Computed values

Formula	Symmetry	System	Method	Result
NbTe2Br2	P-1	-	DD-PBE0	calculated lowest direct band-gap energy E_dir 1.169 eV
AuAlSSe	Pm	-	HISS	calculated lowest direct band-gap energy E_dir 1.546 eV
zinc-blende SiGe	F-43m	+2.4% biaxial strain in the (111) plane	DFT-HSE06	calculated lowest direct band-gap energy E_dir 1.925 eV; strain energy 15.66 meV/atom; average in-plane stress (tensile positive) 4.582 GPa
TlCdAsCl6	P312	-	DFT-HSE06	calculated lowest direct band-gap energy E_dir 3.972 eV